| Compound | Symmetry | Method | Total DOS at the Fermi energy calculated with SOC [per eV per atom] |
|---|---|---|---|
| SrLa4Pt4 | I4/m | DFT-r2SCAN | 0.63 |